First-principles data

At the TASK on r2SCAN geometries level, Ge_Sn-doped Zn₂SnO₄ (P₄₁₂₂) at 25% site fraction, 3.1×10²¹ Ge/cm³ (periodic array of neutral dopants, at the undoped r2SCAN lattice, no spin-orbit coupling) (remark: not checked against measurements) shows a host-core-aligned shift of the valence band maximum (VBM) with doping of 0.032 eV, a valence-band-edge spectral weight after doping of 98 %, a Ge contribution to the valence band maximum of 0.1 %, a doping-induced conduction band edge shift (aligned at the host cores) of 0.000 eV, a conduction-band-edge spectral weight after doping of 99 % and a fraction of the conduction band edge state on germanium of 6.6 %.

According to LAK on r2SCAN geometries, cubic SrTiO₃:Si (Pm-3m) with Si_Ti on 3.7% of Ti sites, 6.2×10²⁰ cm⁻³ (periodic array of neutral dopants, at the undoped r2SCAN lattice, no spin-orbit coupling) (remark: not checked against measurements) has a host-core-aligned shift of the valence band maximum (VBM) with doping of 0.042 eV, a valence-band-edge spectral weight after doping of 98 %, a Si contribution to the valence band maximum of 0.0 %, a doping-induced conduction band edge shift (aligned at the host cores) of 0.015 eV, a conduction-band-edge spectral weight after doping of 94 % and a fraction of the conduction band edge state on silicon of 0.0 %.

At the LAK on r2SCAN geometries level, BAs (space group F-43m) doped with 5.7×10²⁰ cm⁻³ C occupying 1.56% of the B sublattice (periodic array of neutral dopants, at the undoped r2SCAN lattice, no spin-orbit coupling) (remark: not checked against measurements; its carriers are neither clearly free nor bound) shows a host-core-aligned shift of the valence band maximum (VBM) with doping of -0.032 eV, a valence-band-edge spectral weight after doping of 99 %, a C contribution to the valence band maximum of 0.6 %, a doping-induced conduction band edge shift (aligned at the host cores) of -0.084 eV, a conduction-band-edge spectral weight after doping of 90 % and a fraction of the conduction band edge state on carbon of 5.2 %.

At the LAK on r2SCAN geometries level, GaN (space group P63mc) doped with 2.7×10²¹ cm⁻³ Ti (6.25% of the Ga sublattice) (periodic array of neutral dopants, at the undoped r2SCAN lattice, site symmetry m, no spin-orbit coupling) (remark: not checked against measurements; another form is close in energy, and other methods may prefer it; dopant states pin the Fermi level, so the carrier count is an estimate) shows a host-core-aligned shift of the valence band maximum (VBM) with doping of -0.108 eV, a valence-band-edge spectral weight after doping of 87 %, a Ti contribution to the valence band maximum of 0.8 %, a VBM spin splitting (minority − majority) of 0.005 eV, a doping-induced conduction band edge shift (aligned at the host cores) of 0.100 eV and a conduction-band-edge spectral weight after doping of 96 %.